DFT results

- B₂AsP in P4̄m2, 1 + 1 superlattice: DFT-HSE06 (remark: doubtful) electron effective mass m* 0.40 m₀
- CaMgSn₂O₆ in C2/m, 2 + 2 superlattice: DFT-r2SCAN electron effective mass m* 0.32 m₀
- HfGeO4 in I41/amd: DFT-r2SCAN electron effective mass m* 0.47 m₀
- Li3AgH4S4 in P2: DFT-r2SCAN electron effective mass m* 0.46 m₀
- SrAgBiSe3 in P21/m: DFT-PBEsol electron effective mass m* 0.24 m₀
- ZrSnSe₂S₂ in C2, 1 + 1 superlattice: GLLB-SC electron effective mass m* 0.64 m₀
- Rb2Zn2AsP in P-3m1, 2 + 2 superlattice: DFT-r2SCAN electron effective mass m* 0.12 m₀
- Fe₄Ti₂SiGe in P4/mmm, 3 + 3 superlattice: DFT-PBEsol (remark: doubtful: the gap is so narrow that the bands may be inverted) electron effective mass m* 0.95 m₀
- Mg₂SnGeO₆ in Amm2, 2 + 2 superlattice: DFT-r2SCAN electron effective mass m* 0.29 m₀
- SnPbSb₂O₄Cl₂ in Amm2: LAK electron effective mass m* 0.41 m₀
- bismuth niobate (BiNbO₄) in Cmc2₁: DFT-PBEsol (remark: doubtful) electron effective mass m* 0.77 m₀
- NbSe₂H in R3m: HSE06+D3(BJ) electron effective mass m* 0.50 m₀
- BaSr2TeSeS in P1, 1 + 1 superlattice: mBJ (remark: doubtful) electron effective mass m* 0.47 m₀
- Li₂Au₂SeS in Amm2, 1 + 1 superlattice: DFT-r2SCAN electron effective mass m* 0.48 m₀
- InAlSe₃ in R3m: TASK electron effective mass m* 0.50 m₀
- LiCuAl2S4 in I-4: DFT-HSE06 electron effective mass m* 0.41 m₀
- Na₂Cu₂BrClI₂ in P3m1, 2 + 2 superlattice: DFT-PBEsol electron effective mass m* 0.24 m₀
- CsTbS₂ in R3̄m: DFT-HSE06 electron effective mass m* 0.44 m₀
- AgCuGa₂Se₂Te₂ in C2: DFT-r2SCAN electron effective mass m* 0.07 m₀
- CsBiTe2 in R3m: rMS-RPBEl electron effective mass m* 0.16 m₀
- CsRbH₂Te₂ in P2₁/m, 2 + 2 superlattice: DFT-r2SCAN (remark: doubtful) electron effective mass m* 0.49 m₀
- lanthanum lutetium oxide (LaLuO₃) in P2/m, 1 + 1 superlattice: DFT-r2SCAN electron effective mass m* 0.60 m₀
- chalcopyrite MgSiSb₂: DFT-HSE06 (remark: doubtful) electron effective mass m* 0.37 m₀
- AgFeCl₃I in P1: DFT-PBEsol electron effective mass m* 1.69 m₀
- MgCdHg₂Se₄ in Pmm2: GLLB-SC electron effective mass m* 0.07 m₀
- TlRbLi2Se2 in P4mm: r²SCAN-L electron effective mass m* 0.59 m₀
- Ti₂Ru₃Sb₂ in R3m: DFT-PBEsol electron effective mass m* 0.66 m₀
- zinc cyanamide (ZnCN₂) in R3̄m: DFT-HSE06 electron effective mass m* 0.62 m₀
- Ca₂MgH₆ in P3̄m1: DFT-PBEsol (remark: doubtful) electron effective mass m* 0.43 m₀
- LiBaCaCuO4 in Pmmm, 1 + 1 superlattice: DFT-PBEsol (remark: doubtful) electron effective mass m* 1.68 m₀
- cubic BAs in F-43m: DFT-PBEsol electron effective mass m* 0.29 m₀
- CsRbMgCdSb₂ in Pmm2, 1 + 1 superlattice: r²SCAN+rVV10 electron effective mass m* 0.18 m₀